Compound & Space group & System & Functional & Remark & Formation energy [eV/atom] & experimental value \\
\hline
rhombohedral bismuth gallium tin telluride BiGaSnTe & R3m, No. 160 & - & rVV10 & - & -0.1 & - \\
rhombohedral strontium zinc oxide SrZnO$_2$ & R$\bar{3}$m, No. 166 & - & LDA & doubtful: it includes the strain energy of another functional's geometry & -2.3 & - \\
tetragonal Os-Ga compound Os$_4$Ga & I4/m, No. 87 & - & MACE-MPA-0 (machine-learned potential) & - & 0.2 & - \\
TlCsI4 & P2_1/c, no. 14 & - & r²SCAN & - & -1.0 & - \\
rhombohedral SnLaBiPbO$_6$ & R3, No. 146 & - & MACE-MPA-0+D3(BJ) (machine-learned potential) & - & -2.1 & - \\
ZrMoN2 & P31m & - & SCAN+rVV10 & doubtful: it includes the strain energy of another functional's geometry & -1.3 & - \\
Mg3PdGa & Pmmn & - & HSE & doubtful: it includes the strain energy of another functional's geometry & -0.4 & - \\
orthorhombic Sc-Ir-Cu compound Sc$_3$Ir$_2$Cu & Cmmm, No. 65 & - & PET-OMat-S (machine-learned potential) & - & -0.8 & - \\
Fe6In2SnPb3 & Imm2 & - & r²SCAN+rVV10 & not the ground state; doubtful: it includes the strain energy of another functional's geometry & 0.2 & - \\
MgHfZn & P4/nmm & - & optB88-vdW & doubtful: it includes the strain energy of another functional's geometry & -0.1 & - \\
tetragonal Sr-Ni-Ga compound SrNi$_2$Ga$_2$ & I4/mmm, No. 139 & - & HSE & doubtful: it includes the strain energy of another functional's geometry & -0.4 & - \\
trigonal Sn$_2$Sb$_2$Se$_5$ & P$\bar{3}$m1, No. 164 & - & rVV10 & - & -0.4 & Sn2Sb2Se5 (phase not stated): formation enthalpy = -338.6 kJ/mol (298 K, EMF) \\
monoclinic Ti-Al-Cu compound TiAl$_3$Cu & Cm, No. 8 & - & GAM & doubtful: it includes the strain energy of another functional's geometry & -0.2 & - \\
monoclinic Sn$_2$GeZnO$_4$ & Pm, No. 6 & - & MACE-MPA-0 (machine-learned potential) & doubtful: it includes the strain energy of another functional's geometry & -1.3 & - \\
orthorhombic Ba-Zn-In compound BaZnIn$_4$ & Cmcm, No. 63 & - & HSE & doubtful: it includes the strain energy of another functional's geometry & -0.3 & - \\
In2Al5GaP6Sb2 & Pm & - & PET-OMAD-S (machine-learned potential) & - & -0.3 & - \\
monoclinic scandium bismuth aluminum oxide ScBi$_2$AlO$_6$ & P2$_1$/c, No. 14 & - & MACE-MPA-0 (machine-learned potential) & - & -2.4 & - \\
monoclinic HfTi$_3$Mo$_2$C$_4$N$_2$ & C2, No. 5 & - & TM & - & -0.9 & - \\
orthorhombic nickel palladium silicide NiPd$_5$Si$_3$ & Amm2, No. 38 & - & GGA-PBEsol & - & -0.7 & - \\
Cs2RbS2Se2Ta & Fmm2 & - & GGA-PBEsol & - & -1.2 & - \\
triclinic Ir-Pt-Cu-Ni compound Ir$_4$Pt$_4$Cu$_3$Ni$_3$ & P1, No. 1 & - & PET-OMat-S (machine-learned potential) & - & 0.0 & - \\
SrMoO3 & Imma & - & GGA-PBEsol & - & -2.5 & SrMoO3 (Pm-3m): formation enthalpy = -1280 kJ/mol \\
tetragonal Pd-Au-Al compound PdAuAl$_4$ & P4/mmm, No. 123 & - & r²SCAN & - & -0.6 & - \\
rhombohedral indium gallium nitride In$_6$GaN$_7$ & R$\bar{3}$, No. 148 & - & r²SCAN & - & 0.1 & - \\
tetragonal Mg-Sc-Co compound MgSc$_2$Co & P4/mmm, No. 123 & - & WC & doubtful: it includes the strain energy of another functional's geometry & -0.2 & - \\
orthorhombic Hf$_3$Rh$_2$CuGaAl$_2$ & Amm2, No. 38 & - & GGA-PBEsol & - & -0.7 & - \\
Sc4TaS2 & Cmcm & - & TPSS & doubtful: it includes the strain energy of another functional's geometry & -0.9 & - \\
tetragonal scandium hafnium zirconium nitride Sc$_2$Hf$_5$ZrN$_8$ & I4/mmm, No. 139 & - & GGA-PBEsol & - & -2.0 & - \\
Hf2Se3Te & Pm & sheet, 1 layer & LDA & doubtful: it includes the strain energy of another functional's geometry & -1.1 & - \\
triclinic In$_3$Bi$_3$Te$_2$Se$_4$ & P1, No. 1 & - & r²SCAN & - & -0.3 & - \\
rhombohedral magnesium cadmium mercury telluride MgCdHg$_2$Te$_4$ & R3m, No. 160 & - & PET-OMat-S+D3(BJ) (machine-learned potential) & - & -0.3 & - \\
Cd2Sn2P3Sb & C2 & - & HSE & doubtful: it includes the strain energy of another functional's geometry & -0.1 & - \\